Computed values

Sc$_2$MgO(0001) [P6$_3$/mmc] by r²SCAN -> γ$_{surf}$ 1.18 J m-2
TiW$_{15}$Rh$_{48}$ [Fmm2] by r²SCAN -> modulus of rigidity 148 GPa, tensile modulus 383 GPa
ordered Ge$_{0.5}$Si$_{0.5}$O$_2$ [P3$_1$21] by r2SCAN+rVV10 -> cell volume per atom 12.7 Å^3/atom
Cu$_2$SiSe$_3$ [Imm2] by r2SCAN+rVV10 -> modulus of rigidity 30 GPa, tensile modulus 80 GPa
Cd2ZnTe3 [Cc] by rev-vdW-DF2 -> crystal density 5.65 g cm⁻³, energy relative to the most stable decomposition products 3 meV/atom
AsTeSe$_2$ [P1] by optB86b-vdW -> cell volume per atom 29.6 Å^3/atom
Y$_3$GaO [Pnma] by r2SCAN+rVV10 -> total magnetic moment per atom 0.25 Bohr magnetons per atom
CoTi$_7$V$_{16}$O$_{32}$ [I$\bar{4}$2m] by r2SCAN+U -> modulus of rigidity 63 GPa, tensile modulus 170 GPa
monoclinic Li$_2$ZrO$_3$ [C2/c] by an optimally tuned hybrid (PBE-based) -> tuned short-range Hartree–Fock exchange fraction 27.0 %, spread Ω of the Wannier function used in the optimal tuning 1.05 Å²
Ca3Si2O7 [P21/c] by HSE06 -> computed E$_g$^dir 6.17 eV
Th3Ni3Sn4 [I-43d] by r²SCAN -> bulk modulus K 101 GPa
InTe5 [Cm] by r2SCAN+rVV10 -> total magnetic moment per atom 0.00 Bohr magnetons per atom
K$_2$Mo$_3$O$_{10}$ [C2/c] by HSE06 -> computed energy band gap 4.85 eV
ordered Hf$_{2.5}$Zr$_{0.5}$N$_2$ [C2/m] by r2SCAN+rVV10 -> bulk modulus K 216 GPa
Zr$_3$Te$_2$ [I4/mmm] by r2SCAN+rVV10 -> crystal density 6.86 g cm⁻³, energy relative to the most stable decomposition products 43 meV/atom, cohesive energy (E$_{coh}$) 5.44 eV atom⁻¹, DOS at E$_F$ 0.37 per eV per atom
KHoSe2 [R-3m] by r2SCAN+rVV10 (remark: 4f moments left out) -> total magnetic moment per atom 0.00 Bohr magnetons per atom